{"compound": "amorphous InGaZnO4", "system": "O atom (bonded to 1 In, 1 Ga and 2 Zn; 2.75 Å from the defect) at interstitial H (charge +1; as a hydroxyl; nearest metals Ga at 2.4 Å, Zn at 2.4 Å, Zn at 2.5 Å, Zn at 2.8 Å and Ga at 2.9 Å)", "method": "r2SCAN meta-GGA", "remark": "not checked against measurements; a learned potential made the glass; without the cell's charged background, about 0.2 eV higher per unit of positive charge; with the core hole its sign may differ", "O 1s BE shift (initial state only) vs. mean O BE of the defect-free film [eV]": -0.11, "initial-state chemical shift of the O 1s XPS binding energy from the same atom's defect-free value [eV]": -0.12}